r2SCAN gives lithium protactinium plutonium selenide (Li2PaPuSe4) (P2/m, no. 10) an electronic DOS at the Fermi energy of 0.36 per eV per atom.

r2SCAN shifted to the HSE06 gap gives radium hafnium tin oxide (Ra2HfSnO6) (Fm-3m, no. 225) a long-wavelength index of refraction of 2.01, an ε_∞ of 4.05, a real refractive index (589 nm) of 2.05, an Abbe's number of 45, an optical absorption edge at 1 μm⁻¹ (direct transitions only) of 5.55 eV and a theoretical absorption onset relative to the band gap of 0.19 eV.

r2SCAN+rVV10 gives IrPCl2 (P3m1, no. 156) an E_above_hull of 0.0 meV per atom, an atomization energy per atom of 4.33 eV atom⁻¹, a mass density of 6.09 g/cm^3 and a ΔE_f with SOC of -0.876 eV atom⁻¹.

r2SCAN predicts that LiNd2IrO6 (P21/c) has an elastic stiffness C11 of 185 GPa, an elastic stiffness C12 of 94.5 GPa, an elastic stiffness C13 of 91.3 GPa, an elastic stiffness C22 of 146 GPa, an elastic stiffness C23 of 99.1 GPa and an elastic stiffness C33 of 222 GPa.

r2SCAN predicts that the Zr-Nb-Al compound Zr2NbAl2 (P4/mbm, no. 127) has a d ln M/d ln V of 6.61 and a bulk modulus −V(∂P/∂V) of 116 GPa.

r2SCAN shifted to the HSE06 gap predicts that calcium zinc zirconium sulfide (Ca2ZnZrS5) (Cmc2_1, no. 36) has a long-wavelength index of refraction of 2.52, an ε_∞ of 6.33, a real refractive index (589 nm) of 2.79, a long-wavelength Δn of 0.098, a birefringence Δn at 589 nm of 0.148 and an optical absorption edge at 1 μm⁻¹ (direct transitions only) of 2.16 eV.

r2SCAN gives zirconium iron gallium germanide (Zr3Fe3GaGe2) (P-62m, no. 189) an electric field gradient (EFG) V_zz at gallium nuclei of 0.35 ×10²¹ V/m², a (V_xx − V_yy)/V_zz at the Ga site of 0.87, a Ga quadrupolar coupling constant C_Q (absolute value) of 1.45 MHz, a highest pure quadrupole resonance frequency of gallium of 0.810 MHz, an electric field gradient (EFG) V_zz at germanium nuclei of -1.99 ×10²¹ V/m² and a (V_xx − V_yy)/V_zz at the Ge site of 0.82.

r2SCAN shifted to the HSE06 gap gives phosgenite (Pb2CO3Cl2) a long-wavelength index of refraction of 2.07, an ε_∞ of 4.30, a real refractive index (589 nm) of 2.14, a long-wavelength Δn of 0.006, a birefringence Δn at 589 nm of 0.001 and an Abbe's number of 23. Experimentally, it has a refractive index of 2.11 (phosgenite, at 589 nm) and a size of the birefringence of 0.028 (phosgenite, at 589 nm).